1. RuGe [Pm-3m], +2.4% uniaxial strain along [001]: PBEsol strain energy Es 8.436 meV/atom, uniaxial tensile stress (negative in compression) 8.378 GPa
2. PdCo₂ [P3̄m1, #164], -0.75% isotropic strain within the (0001) plane: MACE-MPA-0 (machine-learned potential) strain energy Es 1.826 meV/atom, direction-averaged in-plane stress σip (positive for tension) -3.154 GPa
3. calcite-type scandium borate, +2% (112̄0) biaxial strain, out-of-plane dimension fixed: PBE strain energy Es 8.091 meV/atom, direction-averaged in-plane stress σip (positive for tension) 6.526 GPa
4. AlIn₃Sb₄ [R3m, #160], +4.5% isotropic strain within the (0001) plane: PET-OMat-S (machine-learned potential) strain energy Es 34.34 meV/atom, direction-averaged in-plane stress σip (positive for tension) 3.255 GPa
5. TiNa₄P₂O₉ [Cmme, #67], +2% [001] uniaxial strain: r2SCAN strain energy Es 1.343 meV/atom, uniaxial tensile stress (negative in compression) 1.677 GPa
6. Ca₃CTe [Pm3̄m, #221], uniaxial strain ∥ [001]: -2.25%, transverse dimensions constant: PBEsol strain energy Es 4.266 meV/atom, uniaxial tensile stress (negative in compression) -2.624 GPa
7. Zn₂SSe [P3m1, #156], +0.75% isotropic strain within the (0001) plane: MACE-MPA-0 (machine-learned potential) strain energy Es 0.991 meV/atom, direction-averaged in-plane stress σip (positive for tension) 0.949 GPa
8. GaInCu₂O₄ [P2/m, #10], -3% [100] uniaxial strain: revPBE+D3(BJ) strain energy Es 5.728 meV/atom, uniaxial tensile stress (negative in compression) -4.825 GPa
9. Al₂GaInP₄ [P3m1, #156], +3% (0001) biaxial strain, out-of-plane dimension fixed: PET-OMat-S (machine-learned potential) strain energy Es 20.88 meV/atom, direction-averaged in-plane stress σip (positive for tension) 4.691 GPa
10. C, sheet, +4.8% uniaxial strain in its plane, at right angles to a shortest lattice vector: SCC-DFTB+LJ (tight binding) strain energy Es 69.89 meV/atom, 2D uniaxial stress σ (positive in tension) 17.14 N/m
11. SnSi₄Ge₅ [I4̄m2, #119], -1.2% isotropic strain within the (001) plane: PBEsol strain energy Es 2.819 meV/atom, direction-averaged in-plane stress σip (positive for tension) -1.666 GPa
12. rhodium dioxide [P4₂/mnm, #136], +1.5% [110] uniaxial strain: PET-OMat-S (machine-learned potential) strain energy Es 2.541 meV/atom, uniaxial tensile stress (negative in compression) 5.051 GPa